Simulation summary

Compound & Space group & System & Method & Result \\
\hline
PtPdSi4 & P4/mmm & at 15 GPa & OFR2 & density of states within about 0.2 eV of the Fermi level 0.203 states/eV per atom \\
AlKS3 & Cmc21, no. 36 & - & PBE0-1/3 & calculated smallest direct gap 2.088 eV \\